Relaxed structures from a DFT study of the gas-phase insertion TiCpCl3 + SiF2 → Ti(SiClF2)CpCl2

They can include metastable forms and fragments. Learned potentials proposed many of the starting structures.

A free molecule (5 C, 3 Cl, 2 F, 5 H, 1 Si and 1 Ti atoms, singlet), relaxed in ωB97X-D3(BJ):
17
pbc="F F F"
Ti 0.956 0.275 -0.383
C -0.086 -1.064 1.202
H -0.058 -2.145 1.069
C -1.066 -0.187 0.65
H -1.984 -0.487 0.149
C -0.696 1.143 0.996
H -1.217 2.048 0.686
C 0.505 1.087 1.737
H 1.07 1.944 2.104
C 0.88 -0.28 1.867
H 1.786 -0.652 2.346
Cl 1.301 2.202 -1.373
Cl 2.414 -1.254 -0.971
F -1.953 0.471 -2.263
Si -0.628 -0.423 -2.179
F 0.044 -0.308 -3.618
Cl -1.268 -2.37 -2.019
